Computed values

According to HSE06 hybrid DFT, TiPt<sub>2</sub>S<sub>3</sub>Se<sub>3</sub> [R3] (remark: doubtful: it includes the strain energy of another functional's geometry) has a formation energy of -0.7 eV/atom.

At the rev-vdW-DF2 level, SnSi<sub>7</sub>C<sub>2</sub>Ge<sub>6</sub> [R3m] (remark: doubtful: it includes the strain energy of another functional's geometry) shows a formation energy of 0.3 eV/atom.

According to r2SCAN meta-GGA, the Fe-Co-Ni compound Fe<sub>2</sub>CoNi [P-6m2] (remark: doubtful: it includes the strain energy of another functional's geometry) has a formation energy of 0.1 eV/atom.

At the HSE06 hybrid DFT level, the Pt-Ag compound PtAg<sub>3</sub> [P6<sub>3</sub>/mmc] (started as Cmcm) shows a formation energy of 0.1 eV/atom.

According to MACE-MPA-0 (machine-learned potential), ZrCo<sub>3</sub>Ge<sub>2</sub>Si<sub>2</sub> [Pm] has a formation energy of -0.3 eV/atom.

According to DFT-LDA, CaPbSn2O6 [Fm-3m] (remark: doubtful: it includes the strain energy of another functional's geometry) has a formation energy of -2.0 eV/atom.

At the vdW-DF-cx level, Sc5Co4Sb [P4/mmm] (remark: doubtful: it includes the strain energy of another functional's geometry) shows a formation energy of -0.4 eV/atom.

According to HSE06 hybrid DFT, Ti<sub>3</sub>S<sub>4</sub>Te<sub>2</sub> [P-3m1] (remark: doubtful: it includes the strain energy of another functional's geometry) has a formation energy of -1.2 eV/atom.

At the r2SCAN meta-GGA level, LiGe<sub>6</sub> (lithium germanide) [Cmcm] shows a formation energy of 0.1 eV/atom.

At the GAM level, Mg<sub>3</sub>CdHgSeTe<sub>4</sub> [Cm] shows a formation energy of -0.4 eV/atom.

At the optPBE-vdW level, the Mn-Fe-Pt compound Mn<sub>2</sub>Fe<sub>5</sub>Pt<sub>3</sub> [P2/m] (remark: doubtful) shows a formation energy of 0.0 eV/atom.

According to DFT-LDA, HfZr<sub>2</sub>GeS<sub>8</sub> [C222] (remark: doubtful: it includes the strain energy of another functional's geometry) has a formation energy of -1.2 eV/atom.